formula, space group, method, remark, result
Pt1 S2 Se2 Zr1, P-3m1, rVV10, "doubtful: the average over energy may be far from the value at the Fermi level itself, and can even change the other way", DOS within ~0.4 eV of EF 0.234 states/eV per atom
magnesium indium nitride (Mg2InN), R-3m, PET-OMat-S (machine-learned potential), -, bulk modulus K 62 GPa